Calculated properties

At the scalar-relativistic r²SCAN level, an isolated pair of neutral P and Bi atoms (lowest electronic state found, the interaction energy over the bare nuclei's repulsion) (remark: not checked against measurements; lacks spin-orbit coupling, which matters here) shows a V(r)/[Z₁Z₂e²/(4πε₀r)] at a separation of 1.6 Å of 0.000954, a V(r)/[Z₁Z₂e²/(4πε₀r)] at a separation of 1.8 Å of 0.000190, a V(r)/[Z₁Z₂e²/(4πε₀r)] at a separation of 2 Å of -0.000203 and a V(r)/[Z₁Z₂e²/(4πε₀r)] at a separation of 2.2 Å of -0.000364. At the scalar-relativistic r²SCAN level, the V–Ta pair (neutral atoms, isolated) (screened-to-unscreened ratio of the internuclear potential, for the lowest state found) (remark: not checked against measurements; r2SCAN's free V atom has a configuration that isn't the lowest in CCSD(T); lacks spin-orbit coupling, which matters here) shows a V(r)/[Z₁Z₂e²/(4πε₀r)] at a separation of 1.6 Å of 6.11e-05, a V(r)/[Z₁Z₂e²/(4πε₀r)] at a separation of 1.8 Å of -0.000162 and a V(r)/[Z₁Z₂e²/(4πε₀r)] at a separation of 2 Å of -0.000219.